{"compound": "monoclinic ZrTe3(001) on a SnSe(010) [Cmcm] substrate", "method": "r²SCAN+rVV10", "remark": "this method failed a lab check: work of separation", "work of interfacial separation [J m⁻²]": 0.386}
{"compound": "Im-3m Na(110) on Pbcn V2C(110)", "method": "r²SCAN+rVV10", "minimum interfacial distance [angstrom]": 2.56}
{"compound": "P63/mmc MoTe2(0001) on P21/c La2SiO5(10-1)", "method": "r²SCAN+rVV10 with HSE06 band edges", "valence band offset (MoTe2 relative to La2SiO5) [eV]": 1.88, "conduction band offset (MoTe2 relative to La2SiO5) [eV]": -3.15}
{"compound": "Fm-3m TaC(100) on C2/m As2Te3(001)", "method": "r²SCAN+rVV10 with HSE06 band edges", "remark": "this method failed a lab check: a barrier's change between two metals on one substrate", "n-type SBH [eV]": 0.332, "p-type SBH [eV]": 0.333}
{"compound": "TiB2 on an AlGaAs2(110) substrate", "method": "r2SCAN", "interfacial energy per unit area (γ_int) [J m⁻²]": 2.11}
{"compound": "tetragonal BiOI(001) deposited on cubic BaSnO3(100), lattice match 3", "method": "r²SCAN+rVV10 with HSE06 band edges", "valence band offset (BiOI relative to BaSnO3) [eV]": -0.338, "conduction band offset (BiOI relative to BaSnO3) [eV]": -0.911}
{"compound": "PtGe on a GaSb(110) substrate", "method": "r2SCAN", "interfacial energy per unit area (γ_int) [J m⁻²]": 0.476}
{"compound": "Im-3m Li(111) on C2/m Pt3Si(11-1)", "method": "r²SCAN+rVV10", "work of interfacial separation [J m⁻²]": 2.87, "minimum interfacial distance [angstrom]": 2.40, "contact potential difference Φ(Li) − Φ(Pt3Si) [eV]": -2.48}
{"compound": "orthorhombic FeAl6(001) on an orthorhombic LaScO3(001) substrate", "method": "r²SCAN+rVV10", "remark": "this method failed a lab check: work of separation", "work of interfacial separation [J m⁻²]": 1.51}
{"compound": "magnesium carbodiimide", "space_group": "#166", "method": "r2SCAN", "elastic shear modulus [GPa]": 31, "elastic modulus (E) [GPa]": 85}
{"compound": "cubic TaC(100) on a cubic InAs(110) substrate, lattice match 2", "method": "r²SCAN+rVV10", "minimum interfacial distance [angstrom]": 2.74, "interface dipole [eV]": -0.928}
{"compound": "In0.1875Al0.5625Ga0.25N/Ga0.8125Al0.1875N interface on GaN(0001)", "method": "HSE06 + SOC", "remark": "this method failed a lab check: barrier for holes", "valence band offset (In0.1875Al0.5625Ga0.25N relative to Ga0.8125Al0.1875N) [eV]": -0.0358}